Calculated properties

crystal, space group, case, method, remark, result, measured
AgCuIn2Te3S, Cm, -, DFT (r2SCAN), -, average volume per atom 29.5 Å³ per atom, -
In4HgSe3, No. 31, -, PET-OMat-S (machine-learned potential), -, heat of formation -0.33 eV/atom, -
WTiC2, No. 157, "(10-10) surface plane, t_film = 5.9 Å", hybrid DFT (HSE06), -, calculated band gap Eg 0.00 eV, -
SnSi3CGe3, R3m, "In substituting for Sn, 1 in 4", DFT (LDA), -, density of states within about 0.4 eV of the Fermi energy 0.115 states/eV per atom, -
La2Pt3AuAl4, No. 115, -, r2SCAN+SOC, -, density of states within about 0.4 eV of the Fermi energy 0.621 states/eV per atom, -
Rb4CdP2, No. 166, "substitutional silicon impurity at the phosphorus site, substitution level 1/8", DFT (r2SCAN), -, net magnetic moment of the simulation cell (spin only) 1 μ_B; highest spin magnetic moment among all atomic sites 0.202 μ_B, -
Hf5MnSb2, C2/c, "neutral Mn-on-Sb antisite, 32-atom cell", DFT-PBEsol, -, density of states within about 0.4 eV of the Fermi energy 0.853 states/eV per atom; spin polarization near the Fermi level 2.70 %; highest spin magnetic moment among all atomic sites 1.016 μ_B, -
4H-ZnS, P63mc, -, SCAN+rVV10, -, calculated largest Eg near the Fermi energy 2.660 eV; calculated E_gap (HOMO-LUMO) 2.660 eV, band gap 3.85 eV (4H)
Ba2Cu4Zn5, C2/m, "(100) surface, 15.3 Å film", r2SCAN+SOC, -, workfunction 2.42 eV, -
Si4CGe3, P-4m2, "P substituting for Ge (site 1 of 2), 1 in 12", BEEF-vdW, -, density of states within about 0.4 eV of the Fermi energy 0.141 states/eV per atom, -
Hf4NbC4, No. 87, "neutral carbon vacancy, 36-atom supercell", DFT-PBEsol, -, density of states within about 0.4 eV of the Fermi energy 0.400 states/eV per atom, -
NbPt2Pd6, No. 12, -, r2SCAN+SOC, -, average volume per atom 15.2 Å³ per atom, -
Cd2HgSe2Te, No. 8, "substitutional antimony impurity at the selenium site (next to 2 Cd and 2 Hg), substitution level 1/12", DFT (r2SCAN), -, substitution energy E_sub 1.79 eV, -
SrScAgSSe2, No. 63, "(1 1 0) surface plane, t_film = 7.7 Å", DFT-PBEsol, -, specific surface energy 0.63 J/m², -
Fe3Ru5Co2Ni4, No. 38, -, BEEF-vdW, doubtful: it includes the strain energy of another functional's geometry, formation energy referenced to the Fmm2 phases of Fe4CoNi2 and Ru4CoNi2 50.30 meV per atom, -
CaZn2GaAl, No. 119, "(1 0 0) surface plane, t_film = 8.1 Å", DFT (LDA), doubtful, workfunction 3.67 eV, -
Hf5In, No. 189, -, DFT (LDA), -, density of states within about 0.2 eV of the Fermi energy 0.744 states/eV per atom, -
Pd8In2Bi, No. 123, "neutral indium self-interstitial, relative to the pure elements, supercell of 33 atoms", r2SCAN+SOC, doubtful: it includes the strain energy of another functional's geometry, formation energy E_f 0.18 eV, -
ScVO3, No. 148, "(11-20) surface plane, t_film = 10.3 Å", PET-OMat-S (machine-learned potential), -, specific surface energy 1.38 J/m², -
Ti2NbGe2, No. 127, -, hybrid DFT (HSE06), -, density of states within about 0.2 eV of the Fermi energy 0.351 states/eV per atom, -
SrLa5Ag6, No. 65, -, r2SCAN+SOC, -, density of states within about 0.4 eV of the Fermi energy 0.876 states/eV per atom, -
MgHg2S3, No. 44, "(0 1 0) surface plane, t_film = 18.4 Å", DFT (LDA), -, conduction band minimum below the vacuum level 5.26 eV, -
Sc2Rh6B, No. 225, -, DFT-PBEsol, -, heat of formation -0.77 eV/atom, -
Hf2Ni2Ga, -, "(101)-oriented slab, film thickness ~12 Å, plane indexed on the ordered lattice, Co replacing the outermost Ni atoms", HSEsol, -, workfunction 3.61 eV, -